Computed values

compound; system; method; remark; result
5-layer stack of WS2 in AbA BcB CbC BaB AcA stacking; stacking sequence read from the bottom up, capital letters denote anions; r2SCAN+rVV10; not checked against measurements; "valence band maximum relative to the vacuum above (at Γ) -5.406 eV; share of the valence band maximum on layer 1 from the bottom 2 %; share of the valence band maximum on layer 2 from the bottom 13 %; share of the valence band maximum on layer 3 from the bottom 31 %; share of the valence band maximum on layer 4 from the bottom 40 %; share of the valence band maximum on layer 5 from the bottom 14 %"
a 5-layer stack of MoS2 in AbA BaB CbC BcB CbC stacking; sites lettered from the bottom, anions in capitals; HSE06 on r2SCAN+rVV10 geometries; not checked against measurements; "valence band maximum relative to the vacuum above (at Γ) -5.743 eV; share of the valence band maximum on layer 1 from the bottom 9 %; share of the valence band maximum on layer 2 from the bottom 37 %; share of the valence band maximum on layer 3 from the bottom 35 %; share of the valence band maximum on layer 4 from the bottom 16 %; share of the valence band maximum on layer 5 from the bottom 3 %"
3-layer stack of InSe in AbbA CaaC AbbA stacking; stacking sequence read from the bottom up, capital letters denote anions; optB86b-vdW; not checked against measurements; "valence band maximum relative to the vacuum above -5.678 eV; conduction band minimum relative to the vacuum above -4.878 eV"
monolayer GaSe-type AlS on a polar monolayer of CuInP2S6; √3×√3 on 1×1 cells, rotated by 30°, the polar layer strained to fit, the polar layer's dipole away from GaSe-type AlS, which lies on its side without the Cu; HSE06 on r2SCAN+rVV10 geometries; not checked against measurements; "valence band maximum relative to the vacuum above (at 0.73 of the way from Γ to M in the supercell's folded zone) -6.704 eV; share of the valence band maximum on layer 1 from the bottom 6 %; share of the valence band maximum on layer 2 from the bottom 94 %; conduction band minimum relative to the vacuum above (at Γ in the supercell's folded zone) -4.378 eV; share of the conduction band minimum on layer 1 from the bottom 99 %; share of the conduction band minimum on layer 2 from the bottom 1 %"
2L α-In2Se3 (AbBcA/BaCcB, tetrahedral sides outward); anion sites in capitals, lowest plane first, at a biaxial strain of +1%; HSE06 on r2SCAN+rVV10 geometries; not checked against measurements; "valence band maximum relative to the vacuum above (at 0.42 of the way from Γ to K) -5.562 eV; share of the valence band maximum on layer 1 from the bottom 51 %; share of the valence band maximum on layer 2 from the bottom 49 %; conduction band minimum relative to the vacuum above (at Γ) -4.247 eV; share of the conduction band minimum on layer 1 from the bottom 50 %; share of the conduction band minimum on layer 2 from the bottom 50 %"
5-layer stack of BN in Ab Bc Ca Ac Ba stacking; stacking sequence read from the bottom up, capital letters denote anions; DFT (LDA); not checked against measurements; "valence band maximum relative to the vacuum above -5.989 eV; conduction band minimum relative to the vacuum above -2.173 eV"
stack of 7 MoSe2 monolayers arranged as AbA BcB CaC AbA BcB CaC AbA; stacking sequence read from the bottom up, capital letters denote anions; rev-vdW-DF2 with spin-orbit coupling; not checked against measurements; "valence band maximum relative to the vacuum above (at Γ) -5.286 eV; share of the valence band maximum on layer 1 from the bottom 0.00 %; share of the valence band maximum on layer 2 from the bottom 0.00 %; share of the valence band maximum on layer 3 from the bottom 0.00 %; share of the valence band maximum on layer 4 from the bottom 5 %; share of the valence band maximum on layer 5 from the bottom 25 %"
AbA CaC-stacked parallel heterobilayer of WS2 atop MoS2; stacking sequence read from the bottom up, capital letters denote anions, lattice-matched by strain; DFT (LDA); not checked against measurements; "valence band maximum relative to the vacuum above -5.486 eV; conduction band minimum relative to the vacuum above -4.234 eV"
vertical stack of monolayer MoS2 (top) and polar monolayer α-In2Se3 (bottom); √7×√7 on 2×2 cells, rotated by 19°, the polar layer strained to fit, the polar layer's dipole towards MoS2, which lies on its fourfold side; optB86b-vdW; not checked against measurements; "valence band maximum relative to the vacuum above -5.526 eV; conduction band minimum relative to the vacuum above -4.724 eV"
antiparallel bilayer PtS2 with AbC AcB stacking; anion sites in capitals, lowest plane first, at a biaxial strain of -2%; r2SCAN+rVV10; not checked against measurements; "valence band maximum relative to the vacuum above (at 0.26 of the way from Γ to K) -6.139 eV; share of the valence band maximum on layer 1 from the bottom 55 %; share of the valence band maximum on layer 2 from the bottom 45 %; conduction band minimum relative to the vacuum above (at 0.71 of the way from Γ to K) -4.714 eV; share of the conduction band minimum on layer 1 from the bottom 26 %; share of the conduction band minimum on layer 2 from the bottom 74 %"
antiparallel bilayer PtSe2 with AbC AcB stacking; compressive normal stress of 8 GPa across the layers, letters run bottom to top, capital letters denote anions; rev-vdW-DF2 with spin-orbit coupling; not checked against measurements; "valence band maximum relative to the vacuum above (at 0.21 of the way from Γ to K) -4.885 eV; share of the valence band maximum on layer 1 from the bottom 54 %; share of the valence band maximum on layer 2 from the bottom 46 %; conduction band minimum relative to the vacuum above (at 0.50 of the way from Γ to M) -4.670 eV; share of the conduction band minimum on layer 1 from the bottom 44 %; share of the conduction band minimum on layer 2 from the bottom 56 %"
an antiparallel bilayer of WSi2N4 in AbBcBbA CbBaBbC stacking; sites lettered from the bottom, anions in capitals; HSE06 on r2SCAN+rVV10 geometries; not checked against measurements; "valence band maximum relative to the vacuum above (at Γ) -5.530 eV; share of the valence band maximum on layer 1 from the bottom 50 %; share of the valence band maximum on layer 2 from the bottom 50 %; conduction band minimum relative to the vacuum above (at K) -2.824 eV; share of the conduction band minimum on layer 1 from the bottom 50 %; share of the conduction band minimum on layer 2 from the bottom 50 %"
a parallel bilayer of WSi2N4 on MoSi2N4 in AbBcBbA BcCaCcB stacking; sites lettered from the bottom, anions in capitals, strained to a common lattice; DFT (LDA); not checked against measurements; "valence band maximum relative to the vacuum above -5.333 eV; conduction band minimum relative to the vacuum above -3.688 eV"
bilayer of H-WSTe (S-W-Te from the bottom) on MoSe2 in AbA BcB stacking; stacking sequence read from the bottom up, capital letters denote anions, lattice-matched by strain; optB86b-vdW; not checked against measurements; "valence band maximum relative to the vacuum above -3.860 eV; conduction band minimum relative to the vacuum above -3.223 eV"
single-layer SnTe with the SnS-type structure; biaxially strained by +1%, initialized in a polar state and then relaxed; HSE06 on r2SCAN+rVV10 geometries; not checked against measurements; "valence band maximum relative to the vacuum above (at 0.80 of the way from Γ to X) -4.459 eV; conduction band minimum relative to the vacuum above (at 0.82 of the way from Γ to X) -3.268 eV"
stack of MoSe2, WSe2 and WSe2 (bottom to top) in AbA BaB CbC stacking; stacking sequence read from the bottom up, capital letters denote anions, lattice-matched by strain; r2SCAN+rVV10; not checked against measurements; "valence band maximum relative to the vacuum above (at Γ) -5.107 eV; share of the valence band maximum on layer 1 from the bottom 16 %; share of the valence band maximum on layer 2 from the bottom 62 %; share of the valence band maximum on layer 3 from the bottom 22 %; conduction band minimum relative to the vacuum above (at K) -3.919 eV; share of the conduction band minimum on layer 1 from the bottom 100 %"